We ran hybrid DFT (HSE06) on cubic AlP ((111)-plane biaxial strain: -3%) and found that its theoretical band gap is 2.0 eV. In the lab, unstrained AlP (F-43m) shows a band gap of 2.45 eV (300 K).

We ran hybrid DFT (HSE06) on La3Au3SbAs2H3 [R3] and found that its theoretical smallest direct gap is 0.882 eV.

When KTlAu2Te2 [C2/m] is calculated with DFT (LDA), the theoretical band gap is 0.0 eV.

We ran DFT-PBEsol on cubic CrPdNi₄ [#216] (remark: not the ground state) and found that its density of states within about 0.2 eV of the Fermi level is 1.948 states/eV per atom, its spin polarisation near the Fermi level is 53.48 %, its shear modulus (Hill average) is 89.22 GPa, its Young's modulus (Hill average) is 231.1 GPa, its elastic constant C11 is 289.1 GPa and its elastic constant C12 is 137.6 GPa.